Calculated properties

- tetragonal Rh-Ir-Pt compound Rh12IrPt3 [P4/mmm]: r2SCAN meta-GGA Rh-4d N(EF) per eV per Rh atom 1.38, Ir-5d N(EF) per eV per Ir atom 1.04, Pt-5d N(EF) per eV per Pt atom 1.03
- hexagonal La-Ir compound LaIr5 [P6/mmm]: r2SCAN meta-GGA La-5d N(EF) per eV per La atom 0.36, La-4f N(EF) per eV per La atom 0.11, Ir-5d N(EF) per eV per Ir atom 1.27
- YMnNi4 [F-43m]: r2SCAN meta-GGA Y-4d N(EF) per eV per Y atom 0.40, Mn-3d N(EF) per eV per Mn atom 0.24, Ni-3d N(EF) per eV per Ni atom 0.87
- tetragonal Ca-Sc-Zn compound CaSc2Zn3 [P4/mmm]: r2SCAN meta-GGA Ca-3d N(EF) per eV per Ca atom 0.54, Sc-3d N(EF) per eV per Sc atom 1.09, Zn-3d N(EF) per eV per Zn atom 0.013
- YCo2B6 [Immm]: r2SCAN meta-GGA Y-4d N(EF) per eV per Y atom 0.13, Co-3d N(EF) per eV per Co atom 0.68, B-2p N(EF) per eV per B atom 0.13
- MoNi4Pd [F-43m]: r2SCAN meta-GGA Mo-4d N(EF) per eV per Mo atom 1.02, Ni-3d N(EF) per eV per Ni atom 0.79, Pd-4d N(EF) per eV per Pd atom 0.20
- monoclinic chromium titanium sulfide (CrTi2S4) [C2/m]: r2SCAN meta-GGA Cr-3d N(EF) per eV per Cr atom 0.32, Ti-3d N(EF) per eV per Ti atom 0.74, S-3p N(EF) per eV per S atom 0.066
- Hf4MnCo3 [Pmmm]: r2SCAN meta-GGA Hf-5d N(EF) per eV per Hf atom 0.30, Mn-3d N(EF) per eV per Mn atom 0.42, Co-3d N(EF) per eV per Co atom 0.15
- La5In [Cmmm]: r2SCAN meta-GGA La-5d N(EF) per eV per La atom 1.02, La-4f N(EF) per eV per La atom 0.12, In-5s N(EF) per eV per In atom 0.022, In-5p N(EF) per eV per In atom 0.39
- tetragonal lithium cobalt hydride (Li4CoH6) [P4/mnc]: r2SCAN meta-GGA Co-3d N(EF) per eV per Co atom 0.32, H-1s N(EF) per eV per H atom 0.048
- Y6Si2Te3Se [C2/m]: r²SCAN+rVV10 Y-4d N(EF) per eV per Y atom 0.57, Si-3p N(EF) per eV per Si atom 0.095, Te-5s N(EF) per eV per Te atom 0.003, Te-5p N(EF) per eV per Te atom 0.077, Se-4p N(EF) per eV per Se atom 0.051
- orthorhombic yttrium gold telluride (Y4AuTe) [Pnma]: r2SCAN meta-GGA Y-4d N(EF) per eV per Y atom 0.84, Au-5d N(EF) per eV per Au atom 0.063, Te-5s N(EF) per eV per Te atom 0.009, Te-5p N(EF) per eV per Te atom 0.040
- rhombohedral Ba-Ag-Zn compound BaAg2Zn [R3m]: r2SCAN meta-GGA Ba-5d N(EF) per eV per Ba atom 0.82, Ag-4d N(EF) per eV per Ag atom 0.037, Zn-3d N(EF) per eV per Zn atom 0.005
- monoclinic Cu-Au-Al compound CuAu6Al3 [P21/m]: r2SCAN meta-GGA Cu-3d N(EF) per eV per Cu atom 0.091, Au-5d N(EF) per eV per Au atom 0.073, Al-3p N(EF) per eV per Al atom 0.34
- hexagonal Ti-Zn-Al compound Ti5ZnAl3 [P63/mcm]: r2SCAN meta-GGA Ti-3d N(EF) per eV per Ti atom 0.90, Zn-3d N(EF) per eV per Zn atom 0.008, Al-3p N(EF) per eV per Al atom 0.14
- monoclinic thorium iron phosphide (Th5Fe19P12) [C2/m]: r2SCAN meta-GGA Th-6d N(EF) per eV per Th atom 0.22, Th-5f N(EF) per eV per Th atom 0.18, Fe-3d N(EF) per eV per Fe atom 0.56, P-3p N(EF) per eV per P atom 0.098
- trigonal Sc-Ag-Zn compound ScAg3Zn8 [P3m1]: r2SCAN meta-GGA Sc-3d N(EF) per eV per Sc atom 1.25, Ag-4d N(EF) per eV per Ag atom 0.061, Zn-3d N(EF) per eV per Zn atom 0.009
- tetragonal Ti-Ru-Rh compound Ti2RuRh9 [P4/mmm]: r2SCAN meta-GGA Ti-3d N(EF) per eV per Ti atom 0.36, Ru-4d N(EF) per eV per Ru atom 1.47, Rh-4d N(EF) per eV per Rh atom 0.64
- ZrInSb [P4/nmm]: r²SCAN+rVV10 Zr-4d N(EF) per eV per Zr atom 0.55, In-5s N(EF) per eV per In atom 0.091, In-5p N(EF) per eV per In atom 0.36, Sb-5s N(EF) per eV per Sb atom 0.044, Sb-5p N(EF) per eV per Sb atom 0.15
- tetragonal Pd-Pt-In compound Pd12Pt3In [P4/mmm]: r2SCAN meta-GGA Pd-4d N(EF) per eV per Pd atom 1.30, Pt-5d N(EF) per eV per Pt atom 1.69, In-5s N(EF) per eV per In atom 0.073, In-5p N(EF) per eV per In atom 0.17
- monoclinic La4AsTe2Se [P2/m]: r²SCAN+rVV10 La-5d N(EF) per eV per La atom 0.69, La-4f N(EF) per eV per La atom 0.14, As-4s N(EF) per eV per As atom 0.003, As-4p N(EF) per eV per As atom 0.057, Te-5s N(EF) per eV per Te atom 0.002, Te-5p N(EF) per eV per Te atom 0.069
- monoclinic Mn-Ga compound Mn3Ga4 [C2/m]: r2SCAN meta-GGA Mn-3d N(EF) per eV per Mn atom 0.72, Ga-4s N(EF) per eV per Ga atom 0.037, Ga-4p N(EF) per eV per Ga atom 0.22
- hexagonal Th-Pt compound Th7Pt3 [P63mc]: r2SCAN meta-GGA Th-6d N(EF) per eV per Th atom 0.98, Th-5f N(EF) per eV per Th atom 0.33, Pt-5d N(EF) per eV per Pt atom 0.14
- orthorhombic nickel platinum phosphide (NiPtP) [Pmn21]: r2SCAN meta-GGA Ni-3d N(EF) per eV per Ni atom 0.52, Pt-5d N(EF) per eV per Pt atom 0.17, P-3p N(EF) per eV per P atom 0.26
- rhombohedral YLaAsTe [R3m]: r²SCAN+rVV10 Te-5p N(EF) per eV per Te atom 0.079
- cubic lithium palladium boride (Li2Pd3B) [P4332]: r2SCAN meta-GGA Pd-4d N(EF) per eV per Pd atom 0.24, B-2p N(EF) per eV per B atom 0.69
- tetragonal ordered Ta0.5Nb2.5Sb [P-4m2]: r2SCAN meta-GGA Ta-5d N(EF) per eV per Ta atom 0.38, Nb-4d N(EF) per eV per Nb atom 0.40, Sb-5s N(EF) per eV per Sb atom 0.005, Sb-5p N(EF) per eV per Sb atom 0.024
- Pd5Au7 [C2/m]: r2SCAN meta-GGA Pd-4d N(EF) per eV per Pd atom 0.47, Au-5d N(EF) per eV per Au atom 0.088
- orthorhombic tantalum niobium germanide (TaNbGe) [Fmmm]: r2SCAN meta-GGA Ta-5d N(EF) per eV per Ta atom 0.73, Nb-4d N(EF) per eV per Nb atom 0.90, Ge-4s N(EF) per eV per Ge atom 0.009, Ge-4p N(EF) per eV per Ge atom 0.066
- Cs2MnTe3 [Cmcm]: r²SCAN+rVV10 Mn-3d N(EF) per eV per Mn atom 0.33, Te-5s N(EF) per eV per Te atom 0.011, Te-5p N(EF) per eV per Te atom 0.83
- tetragonal Co-Ga compound Co8Ga [I4/mmm]: r2SCAN meta-GGA Co-3d N(EF) per eV per Co atom 0.55, Ga-4s N(EF) per eV per Ga atom 0.054, Ga-4p N(EF) per eV per Ga atom 0.22
- Sc6Ir5Au [Cmmm]: r2SCAN meta-GGA Sc-3d N(EF) per eV per Sc atom 0.25, Ir-5d N(EF) per eV per Ir atom 0.36, Au-5d N(EF) per eV per Au atom 0.14